α-cristobalite SiO2(101) functionalized with 4.9 NH2 groups per square nanometer, reaction N-H* + AlMe3 → N-AlMe2* + CH4 (first ligand exchange), slab area 1.63 nm² per cell | r²SCAN+rVV10 (remark: the surface is metastable, as it has a lower form) | final length of the Al-N bond formed in the reaction: 1.80 Å
AlN(10-10) with NH2 on every surface Al and H on every surface N, one per atom, reaction N-AlMe(OiPr)* + NH3 → N-Al(NH2)(OiPr)* + CH4 (co-reactant's ligand exchange; following N-H* + AlMe2(OiPr) → N-AlMe(OiPr)* + CH4; the grafted Al is bonded to one N and one NH2 of the surface), periodic surface cell, 0.93 nm² | r²SCAN+rVV10 | Al–N distance for the bond formed in the reaction, in the product: 1.81 Å | H–N distance for the bond formed in the reaction, in the product: 1.03 Å